{"formula": "aminated m-HfO₂(001) with 3.8 bridging NH₂/nm² and 3.8 bridging OH/nm²", "case": "surface N atom (bonded to 2 H and 2 Hf, and to Hf of the adsorbate; level with the adsorbate-free surface's top heavy atom) beside intact adsorbed Hf(NMe2)4, adsorption density 0.95 nm⁻²", "xc": "r2SCAN ΔSCF on r2SCAN+rVV10 geometries", "remark": "its lab check passed, but had no case like this; the surface is metastable, as it has a lower form; at best metastable, as a reacted form is lower", "binding energy Eb of the nitrogen 1s level with respect to the vacuum level of the surface without adsorbates (calibrated to one measured line) [eV]": 402.31}